compound & symmetry & case & functional & remark & result \\
\hline
GaAl2As3 & I-4m2 & -2% uniaxial strain along [001] & PBEsol & - & strain energy E$_{s}$ 2.070 meV atom⁻¹; uniaxial normal stress (compression negative) -1.407 GPa \\
Ba$_{2}$BeN$_{2}$ & I4/mmm & -1.5% strain applied along the [100] axis & mBEEF & - & strain energy E$_{s}$ 1.436 meV atom⁻¹; uniaxial normal stress (compression negative) -1.265 GPa \\
B$_{2}$Rh$_{3}$Sc & P6/mmm & applied [0001]–[1-100] shear of +4.5% & PET-OMAD-S (machine-learned potential) & - & strain energy E$_{s}$ 8.484 meV atom⁻¹; shear stress σ$_{s}$ 4.921 GPa \\
Al$_{2}$Se$_{4}$Te & I4/m & under biaxial strain of +1% in the (001) plane & r2SCAN & - & strain energy E$_{s}$ 0.492 meV atom⁻¹; half-trace of the in-plane stress tensor (compression negative) 0.334 GPa \\
wurtzite CdS & P63mc & -0.75% uniaxial strain along [1-100] & r2SCAN & - & strain energy E$_{s}$ 0.214 meV atom⁻¹; uniaxial normal stress (compression negative) -0.354 GPa \\
Ba2Te2SeS & P1 & -1.2% biaxial strain in the (001) plane & PBEsol & - & strain energy E$_{s}$ 1.745 meV atom⁻¹; half-trace of the in-plane stress tensor (compression negative) -0.660 GPa \\
VSe & P63/mmc & -1.6% biaxial strain in the (0001) plane & MACE-MPA-0 (machine-learned potential) & not the ground state & strain energy E$_{s}$ 2.467 meV atom⁻¹; half-trace of the in-plane stress tensor (compression negative) -1.378 GPa \\
MgSe$_{4}$SiTl$_{2}$ & I-42m & under biaxial strain of +1% in the (001) plane & r2SCAN & - & strain energy E$_{s}$ 0.956 meV atom⁻¹; half-trace of the in-plane stress tensor (compression negative) 0.555 GPa \\
BiGaO$_{3}$ & Pcca & +1.5% (010) biaxial strain, out-of-plane dimension fixed & r2SCAN & - & strain energy E$_{s}$ 3.608 meV atom⁻¹; half-trace of the in-plane stress tensor (compression negative) 2.681 GPa \\
Al$_{2}$B$_{2}$GaN$_{5}$ & Cm & applied [001]–[010] shear of +1.8% & PET-MAD-S 1.6 (machine-learned potential) & - & strain energy E$_{s}$ 1.584 meV atom⁻¹; shear stress σ$_{s}$ 3.196 GPa \\
Pd$_{3}$Pt$_{2}$ & I4/mmm & under biaxial strain of +0.5% in the (110) plane & EAM (force field) & - & strain energy E$_{s}$ 0.452 meV atom⁻¹; half-trace of the in-plane stress tensor (compression negative) 0.971 GPa \\
ordered Mg$_{0.5}$Cd$_{0.5}$Se & P-4m2 & +1.5% (100) biaxial strain, out-of-plane dimension fixed & PBEsol & - & strain energy E$_{s}$ 4.106 meV atom⁻¹; half-trace of the in-plane stress tensor (compression negative) 1.570 GPa \\
wolframite indium tantalate & - & applied [100]–[010] shear of +4.5% & MS0 & - & strain energy E$_{s}$ 5.246 meV atom⁻¹; shear stress σ$_{s}$ 3.091 GPa \\
Fr4Na4Te3Se & I4mm & +2% uniaxial strain along [110] & r2SCAN & - & strain energy E$_{s}$ 1.090 meV atom⁻¹; uniaxial normal stress (compression negative) 0.446 GPa \\
Se$_{3}$Ti$_{2}$ & R-3c & +1% (0001) biaxial strain, out-of-plane dimension fixed & MACE-MPA-0 (machine-learned potential) & - & strain energy E$_{s}$ 1.941 meV atom⁻¹; half-trace of the in-plane stress tensor (compression negative) 1.449 GPa \\
GaAs & P42/mnm & +3.6% biaxial strain in the (001) plane & GFN1-xTB (tight binding) & - & strain energy E$_{s}$ 18.51 meV atom⁻¹; half-trace of the in-plane stress tensor (compression negative) 3.194 GPa \\